Simulation summary

According to r²SCAN, Cs$_3$GaF$_6$ (space group C2/m) has a net magnetization of 0.0 Bohr magnetons per atom.
According to r²SCAN, Pt$_2$PbSn (space group P$\bar{6}$m2) has a calculated band gap of 0.0 eV.
At the r²SCAN level, AlTaN$_2$ (space group P6$_3$/mmc) shows a calculated band gap of 1.2 eV.
At the r²SCAN level, the HfZr$_2$ (111) surface (space group Cmcm) shows a work function φ of 3.4 eV.
According to HSE, Ba$_3$Sb$_2$O$_3$ (space group P6$_3$mc) has a calculated min. direct gap of 1.79 eV.
At the optB86b-vdW level, NbWSeS$_3$ (space group Pm) shows a net magnetization of 0.0 Bohr magnetons per atom.
According to r2SCAN+rVV10, KAlSbH (space group P3m1) has an atomic volume of 25 Å³ per atom.
According to r2SCAN+rVV10, Bi$_2$MgS$_4$ (space group C2/m) has a density of 5.27 g/cm3, a decomposition energy ΔE$_d$ (compound minus competing phases) of 22 meV atom⁻¹ and an atomization energy per atom of 3.52 eV/atom.
At the VASP (PBE) level, 3C-SiC:NV⁻ (side C, back C, strain ε = (+2%, +2%, 0%)) shows a fine-structure parameter D of 1887 MHz, a transverse ZFS E of 815 MHz and a ¹³C isotropic hyperfine constant a at the C1 site of 55.1 MHz.
According to GGA-PBE, TaNb (space group P4/mmm) has a density of 12.26 g/cm3, a decomposition energy ΔE$_d$ (compound minus competing phases) of 159 meV atom⁻¹, an atomization energy per atom of 7.40 eV/atom and an electronic density of states at the Fermi level N(E$_F$) of 1.23 per eV per atom.
According to our DFT code (r2SCAN), GaSb doped to 10^18.1 cm⁻³ with germanium and grown at 520 °C with the anion chemical potential a fraction 0 of the way from the anion-poor to the anion-rich limit has a decimal logarithm of the hole number density per cubic centimetre of 19.59, an E$_A$ − E$_V$ of 0.0103 eV and a supersaturation of the dopant of -0.772 eV.
At the r²SCAN level, Ba$_4$Pd$_3$As$_3$ (space group Amm2) shows an atomic volume of 28 Å³ per atom.
At the r2SCAN+rVV10 level, AgPo$_2$I (space group P2$_1$/c) shows an atomic volume of 35 Å³ per atom.
According to r²SCAN, LaCu$_2$ (space group P6/mmm) has a ΔE$_f$ of -0.2 eV/atom.
According to RPBE, the MgPdPt (013) surface (space group Pnma) has a RPBE dissociative adsorption energy of CH$_4$ (adjacent fragments) of 0.53 eV.
At the an optimally tuned hybrid (PBE-based) level, NaLiBa$_2$H$_6$ (space group Fm$\bar{3}$m) shows a tuned percentage of short-range HF exchange of 36.8 % and a Wannier spread Ω of the orbital used for tuning of 1.92 Å².
According to r²SCAN, BeGa$_2$Se$_4$ (space group I$\bar{4}$) has an atomic volume of 22 Å³ per atom.
At the r²SCAN level, Rh$_6$Ir$_4$Pt (space group C2/m) shows a density of 17.01 g/cm3, a decomposition energy ΔE$_d$ (compound minus competing phases) of 8 meV atom⁻¹, an atomization energy per atom of 6.10 eV/atom and an electronic density of states at the Fermi level N(E$_F$) of 1.09 per eV per atom.
At the VASP (PBEsol with hybrid band edges) level, cubic GaN, doped with 10^16.5 cm⁻³ Mg, grown at 1400 °C with anion share 1 and 10^−1 bar of hydrogen, annealed at 900 °C (remark: hydrogen from H2 or its compound with the anion, whichever gives it the lower chemical potential) shows an E$_A$ − E$_V$ of 0.127 eV.
According to r²SCAN, YPd$_2$Al$_3$ (space group P6/mmm) has a net magnetization of 0.0 Bohr magnetons per atom.
At the r2SCAN+rVV10 level, ZnMo$_3$S$_4$ (space group P1) shows an atomic volume of 17 Å³ per atom.
According to HSE, Y$_2$CrO$_6$ (space group I$\bar{4}$2m) has a calculated min. direct gap of 3.96 eV.
According to r²SCAN, LaMgSi (space group P6$_3$/mmc) has a calculated band gap of 0.0 eV.
At the r²SCAN level, PrFeSi$_2$ (space group P2$_1$/m) shows a density of 5.87 g/cm3, a decomposition energy ΔE$_d$ (compound minus competing phases) of -7 meV atom⁻¹ and an electronic density of states at the Fermi level N(E$_F$) of 0.37 per eV per atom.
According to GGA-PBE, a surface of H$_3$C–Si(O)(O)–Si–OCH$_3$ dimers at a strain of +1% has a combined strain and steric hindrance energy of 0.97 eV per dimer and an ionization potential of 3.62 eV.
According to r²SCAN, IrPt$_3$Al$_4$H (space group R3) (treated as non-magnetic) has a ΔE$_f$ of -0.8 eV/atom.
According to r²SCAN, PrCo2Ge2 (space group I4/mmm) has a ΔE$_f$ of -0.5 eV/atom.
According to r2SCAN+rVV10, CaPbCl$_6$ (space group P312) has a net magnetization of 0.0 Bohr magnetons per atom.
At the DD-RSH-CAM level, ScAlO3 perovskite (space group Pnma) shows a calculated band gap of 8.2 eV.
As measured, SnO (P4/nmm) has a density of 6.45 g/cm³ (tP4) and a cohesive energy of 837.1 kJ/mol (atomisation enthalpy at 298 K). At the r2SCAN+rVV10 level, α-stannous oxide (space group P4/nmm) shows a density of 6.52 g/cm3, an atomization energy per atom of 4.58 eV/atom and an electronic density of states at the Fermi level N(E$_F$) of 0.018 per eV per atom.
At the DFT code (r2SCAN) level, 10^20.63 cm⁻³ Ga-doped germanium grown at a temperature of 700 °C shows a decimal logarithm of the hole number density per cubic centimetre of 20.63 and a common logarithm of the solubility per cubic centimeter of 20.82.
At the RPBE level, Pt/Rh(111) at −2% strain, 25 °C, 1 Pa shows a min. ΔE$_{ex}$ with the 2nd layer of 0.46 eV, a forward barrier of the O + H step of 0.78 eV and an energy barrier for the OH + H reaction of 0.21 eV.